[HSE06 + Boltzmann transport with a constant mean free path] Pd₈In₂Se (P4/mmm, #123), r²SCAN geometry (remark: not checked against measurements): transverse ordinary magnetoresistance Δρ/ρ_0 (three-axis mean, B × mean free path = 100 T·nm) = 2.3 %, transverse ordinary magnetoresistance Δρ/ρ_0 (three-axis mean, B × mean free path = 1000 T·nm) = 54 %, longitudinal orbital magnetoresistance Δρ/ρ at Bℓ = 100 T nm, averaged over three axes = 0.67 %, longitudinal orbital magnetoresistance Δρ/ρ at Bℓ = 1000 T nm, averaged over three axes = 14 %
[HSE06 + Boltzmann transport with a constant mean free path] Pd₅AgP (P4/mmm, #123), r²SCAN geometry (remark: not checked against measurements): transverse ordinary magnetoresistance Δρ/ρ_0 (three-axis mean, B × mean free path = 100 T·nm) = 1.3 %, transverse ordinary magnetoresistance Δρ/ρ_0 (three-axis mean, B × mean free path = 1000 T·nm) = 52 %, longitudinal orbital magnetoresistance Δρ/ρ at Bℓ = 100 T nm, averaged over three axes = 0.29 %, longitudinal orbital magnetoresistance Δρ/ρ at Bℓ = 1000 T nm, averaged over three axes = 6.8 %
[HSE06 + Boltzmann transport with a constant mean free path] Hf2CuSi4 (Cmcm), r2SCAN structure, axes c < a < b (remark: not checked against measurements): transverse ordinary magnetoresistance Δρ/ρ_0 (three-axis mean, B × mean free path = 100 T·nm) = 3.4 %, transverse ordinary magnetoresistance Δρ/ρ_0 (three-axis mean, B × mean free path = 1000 T·nm) = 88 %, longitudinal orbital magnetoresistance Δρ/ρ at Bℓ = 100 T nm, averaged over three axes = 1.5 %, longitudinal orbital magnetoresistance Δρ/ρ at Bℓ = 1000 T nm, averaged over three axes = 21 %
[r2SCAN with spin–orbit coupling + Boltzmann transport with a constant mean free path] Rh₂Sb (Pnma, #62), at the r2SCAN equilibrium geometry, lattice constants ordered b < a < c (remark: not checked against measurements): transverse ordinary magnetoresistance Δρ/ρ_0 (three-axis mean, B × mean free path = 100 T·nm) = 2.3 %, transverse ordinary magnetoresistance Δρ/ρ_0 (three-axis mean, B × mean free path = 1000 T·nm) = 57 %, longitudinal orbital magnetoresistance Δρ/ρ at Bℓ = 100 T nm, averaged over three axes = 0.69 %, longitudinal orbital magnetoresistance Δρ/ρ at Bℓ = 1000 T nm, averaged over three axes = 13 %
[r2SCAN + Boltzmann transport with a constant mean free path] BaPdSi (P2₁3, #198), r²SCAN geometry (remark: not checked against measurements): transverse ordinary magnetoresistance Δρ/ρ_0 (three-axis mean, B × mean free path = 100 T·nm) = 0.93 %, transverse ordinary magnetoresistance Δρ/ρ_0 (three-axis mean, B × mean free path = 1000 T·nm) = 49 %, longitudinal orbital magnetoresistance Δρ/ρ at Bℓ = 100 T nm, averaged over three axes = 0.42 %, longitudinal orbital magnetoresistance Δρ/ρ at Bℓ = 1000 T nm, averaged over three axes = 15 %
[PBEsol + Boltzmann transport with a constant mean free path] AuTe₂Cl (Cmcm, #63), r2SCAN-optimized geometry with lattice parameters a < c < b (remark: not checked against measurements; without dispersion, so weakly bound layers or chains may lie too far apart; its Fermi surface is small, so slight doping could change this greatly): transverse ordinary magnetoresistance Δρ/ρ_0 (three-axis mean, B × mean free path = 100 T·nm) = 2.6 %, transverse ordinary magnetoresistance Δρ/ρ_0 (three-axis mean, B × mean free path = 1000 T·nm) = 150 %, longitudinal orbital magnetoresistance Δρ/ρ at Bℓ = 100 T nm, averaged over three axes = 1.8 %, longitudinal orbital magnetoresistance Δρ/ρ at Bℓ = 1000 T nm, averaged over three axes = 62 %
[LAK + Boltzmann transport with a constant mean free path] MoSi2-type Ti₂Zn (I4/mmm, #139), r²SCAN geometry (remark: not checked against measurements): transverse ordinary magnetoresistance Δρ/ρ_0 (three-axis mean, B × mean free path = 100 T·nm) = 0.54 %, transverse ordinary magnetoresistance Δρ/ρ_0 (three-axis mean, B × mean free path = 1000 T·nm) = 24 %, longitudinal orbital magnetoresistance Δρ/ρ at Bℓ = 100 T nm, averaged over three axes = 0.19 %, longitudinal orbital magnetoresistance Δρ/ρ at Bℓ = 1000 T nm, averaged over three axes = 8.6 %
[r2SCAN + Boltzmann transport with a constant mean free path] Mo₅As₄ (I4/m, #87), r²SCAN geometry (remark: not checked against measurements): transverse ordinary magnetoresistance Δρ/ρ_0 (three-axis mean, B × mean free path = 100 T·nm) = 1.3 %, transverse ordinary magnetoresistance Δρ/ρ_0 (three-axis mean, B × mean free path = 1000 T·nm) = 34 %, longitudinal orbital magnetoresistance Δρ/ρ at Bℓ = 100 T nm, averaged over three axes = 0.74 %, longitudinal orbital magnetoresistance Δρ/ρ at Bℓ = 1000 T nm, averaged over three axes = 23 %
[PBEsol + Boltzmann transport with a constant mean free path] Cu₇Cd₄As (Pnnm, #58), r²SCAN geometry, c < a < b setting (remark: not checked against measurements): transverse ordinary magnetoresistance Δρ/ρ_0 (three-axis mean, B × mean free path = 100 T·nm) = 6.4 %, transverse ordinary magnetoresistance Δρ/ρ_0 (three-axis mean, B × mean free path = 1000 T·nm) = 130 %, longitudinal orbital magnetoresistance Δρ/ρ at Bℓ = 100 T nm, averaged over three axes = 3.4 %, longitudinal orbital magnetoresistance Δρ/ρ at Bℓ = 1000 T nm, averaged over three axes = 43 %
[PBEsol + Boltzmann transport with a constant mean free path] SnTa₃S₆ (P6₃/mcm, #193), r²SCAN geometry (remark: not checked against measurements): transverse ordinary magnetoresistance Δρ/ρ_0 (three-axis mean, B × mean free path = 100 T·nm) = 2.5 %, transverse ordinary magnetoresistance Δρ/ρ_0 (three-axis mean, B × mean free path = 1000 T·nm) = 56 %, longitudinal orbital magnetoresistance Δρ/ρ at Bℓ = 100 T nm, averaged over three axes = 0.12 %, longitudinal orbital magnetoresistance Δρ/ρ at Bℓ = 1000 T nm, averaged over three axes = 0.73 %
[r2SCAN + Boltzmann transport with a constant mean free path] La₄Pb₃ (I4̄3d, #220), r²SCAN geometry (remark: not checked against measurements; its Fermi surface is small, so slight doping could change this greatly; it has a gap, or nearly one, in some functional, so may be no metal): transverse ordinary magnetoresistance Δρ/ρ_0 (three-axis mean, B × mean free path = 100 T·nm) = 12 %, transverse ordinary magnetoresistance Δρ/ρ_0 (three-axis mean, B × mean free path = 1000 T·nm) = 340 %, longitudinal orbital magnetoresistance Δρ/ρ at Bℓ = 100 T nm, averaged over three axes = 1.8 %, longitudinal orbital magnetoresistance Δρ/ρ at Bℓ = 1000 T nm, averaged over three axes = 12 %
[PBEsol + Boltzmann transport with a constant mean free path] AuBe (P213), r2SCAN structure (remark: not checked against measurements): transverse ordinary magnetoresistance Δρ/ρ_0 (three-axis mean, B × mean free path = 100 T·nm) = 1.9 %, transverse ordinary magnetoresistance Δρ/ρ_0 (three-axis mean, B × mean free path = 1000 T·nm) = 62 %, longitudinal orbital magnetoresistance Δρ/ρ at Bℓ = 100 T nm, averaged over three axes = 0.89 %, longitudinal orbital magnetoresistance Δρ/ρ at Bℓ = 1000 T nm, averaged over three axes = 23 %
[LAK + Boltzmann transport with a constant mean free path] orthorhombic dinickel silicide, at the r2SCAN equilibrium geometry, lattice constants ordered b < a < c (remark: not checked against measurements): transverse ordinary magnetoresistance Δρ/ρ_0 (three-axis mean, B × mean free path = 100 T·nm) = 0.92 %, transverse ordinary magnetoresistance Δρ/ρ_0 (three-axis mean, B × mean free path = 1000 T·nm) = 22 %, longitudinal orbital magnetoresistance Δρ/ρ at Bℓ = 100 T nm, averaged over three axes = 0.58 %, longitudinal orbital magnetoresistance Δρ/ρ at Bℓ = 1000 T nm, averaged over three axes = 12 %
[PBEsol + Boltzmann transport with a constant mean free path] Mo2SbS2 (P21/m), r2SCAN structure, axes b < a < c (remark: not checked against measurements): transverse ordinary magnetoresistance Δρ/ρ_0 (three-axis mean, B × mean free path = 100 T·nm) = 0.84 %, transverse ordinary magnetoresistance Δρ/ρ_0 (three-axis mean, B × mean free path = 1000 T·nm) = 33 %, longitudinal orbital magnetoresistance Δρ/ρ at Bℓ = 100 T nm, averaged over three axes = 0.48 %, longitudinal orbital magnetoresistance Δρ/ρ at Bℓ = 1000 T nm, averaged over three axes = 15 %
[r2SCAN + Boltzmann transport with a constant mean free path] SrSn₃ (R3̄m, #166), r²SCAN geometry (remark: not checked against measurements): transverse ordinary magnetoresistance Δρ/ρ_0 (three-axis mean, B × mean free path = 100 T·nm) = 4.6 %, transverse ordinary magnetoresistance Δρ/ρ_0 (three-axis mean, B × mean free path = 1000 T·nm) = 78 %, longitudinal orbital magnetoresistance Δρ/ρ at Bℓ = 100 T nm, averaged over three axes = 2.3 %, longitudinal orbital magnetoresistance Δρ/ρ at Bℓ = 1000 T nm, averaged over three axes = 32 %
[HSE06 + Boltzmann transport with a constant mean free path] C14 MoBe₂, r²SCAN geometry (remark: not checked against measurements): transverse ordinary magnetoresistance Δρ/ρ_0 (three-axis mean, B × mean free path = 100 T·nm) = 3.3 %, transverse ordinary magnetoresistance Δρ/ρ_0 (three-axis mean, B × mean free path = 1000 T·nm) = 75 %, longitudinal orbital magnetoresistance Δρ/ρ at Bℓ = 100 T nm, averaged over three axes = 1.7 %, longitudinal orbital magnetoresistance Δρ/ρ at Bℓ = 1000 T nm, averaged over three axes = 23 %